PtSr (Pm-3m, cubic) by r²SCAN → computed energy gap 0.00 eV
titanium nitride fluoride (P4/nmm, tetragonal) by HSE → computed energy gap 1.59 eV